Simulation summary

Crystal, Symmetry, Case, Theory, Atomic volume [Å3/atom]
Si2GeSn, Pmm2, +3% biaxial strain in the (001) plane, LDA, 24.4
As2BiTe3, P-3m1, -, PET-MAD-S 1.6+D3(BJ) (machine-learned potential), 29.3